DFT results

Pb₂FeNbO₆ (P4/mmm) by PBEsol -> enthalpy of formation -1.78 eV/atom
GeSe (P6₃mc) by revTPSS (remark: doubtful: it includes the strain energy of another functional's geometry) -> enthalpy of formation -0.09 eV/atom [experimental value: GeSe (Pnma): formation enthalpy = -50.3 kJ/mol (298.15 K, fluorine combustion calorimetry)]
In₂AlAs₃ (I4̄m2) by PET-MAD-S 1.6 (machine-learned potential) -> enthalpy of formation -0.45 eV/atom
GaAlNSb (Pm) by PET-OMat-S (machine-learned potential) -> enthalpy of formation -0.22 eV/atom
PtCuAl₃ (I4mm) by PBE -> enthalpy of formation -0.41 eV/atom
Ge2SnSiO8 (Pmmm) by r2SCAN -> enthalpy of formation -2.00 eV/atom
NbReS₂Se₂ (R3m) by PET-OMAD-S (machine-learned potential) (remark: doubtful: it includes the strain energy of another functional's geometry) -> enthalpy of formation -0.62 eV/atom
NbW₂Mo₃C₆ (P3m1) by MACE-MPA-0 (machine-learned potential) -> enthalpy of formation -0.12 eV/atom